Computed values

An O atom (neighbours Ga at 1.83 Å (which has 4 O), In at 2.09 Å (5 O), In at 2.19 Å (5 O)) in low-density a-InGaZnO₄ (ρ = 5.53 g/cm³) (undefected host, quenched structure no. 5, broadening width 1 eV, energies corrected to reproduce the experimental peak in ZnO) was studied in r2SCAN with a full core hole (remark: not checked against measurements; a learned potential made the glass), where its peak cross-section of the O K-edge absorption (1st of 3 peaks) equals 0.85 Mb, its peak cross-section of the O K-edge absorption (2nd of 3 peaks) equals 1.03 Mb and its peak cross-section of the O K-edge absorption (3rd of 3 peaks) equals 0.36 Mb.